When ordered Ag$_{2}$GeS$_{2}$Te$_{0.5}$Se$_{0.5}$ (Cm) (under biaxial strain of +2% in the (001) plane, other dimensions fixed) is calculated with DFT-r2SCAN, the hole mass (harmonic mean over directions) is 0.268 m_e, the energy relative to the unstrained cell is 6.309 meV/atom and the mean in-plane stress, positive in tension is 2.091 GPa.